compound & theory & remark & result \\
\hline
hexagonal molybdenum ditelluride (0001) on a cubic hafnium oxide (111) substrate, fit 2 & r²SCAN+rVV10 & - & W_sep 0.342 J m⁻²; shortest film–substrate distance 3.22 Å; interface dipole 0.0539 eV \\
zirconium ditelluride (0001) on a trigonal lanthanum oxide (0001) substrate & r²SCAN+rVV10 & this method failed a lab check: work of separation & W_sep 0.425 J m⁻² \\
P-62m TaN(10-10) on Pnma Ni2Si(100) & r²SCAN+rVV10 & - & W_sep 3.74 J m⁻²; shortest film–substrate distance 1.86 Å; work function difference (TaN minus Ni2Si) -0.726 eV \\
copper gallium oxide (01-12) on a lead fluoride (110) substrate & r²SCAN+rVV10 & - & W_sep 0.692 J m⁻²; shortest film–substrate distance 1.94 Å; interface dipole 1.29 eV \\
LaMg(111) on a cubic hafnium oxide (111) substrate & r²SCAN+rVV10 & this method failed a lab check: work of separation & W_sep 1.28 J m⁻² \\
Fm-3m TiN(100) on P-3m1 MgAl2C2(0001) & r²SCAN+rVV10 & this method failed a lab check: work of separation & W_sep 1.50 J m⁻² \\
titanium carbide (100) on a nickel monoaluminide (110) substrate & r²SCAN+rVV10 & - & W_sep 2.47 J m⁻²; shortest film–substrate distance 1.96 Å; work function difference (TiC minus NiAl) -0.276 eV \\
titanium trialuminide (001) on a copper germanium sulfide (010) substrate, fit 2 & r²SCAN+rVV10 & this method failed a lab check: work of separation & W_sep 2.31 J m⁻² \\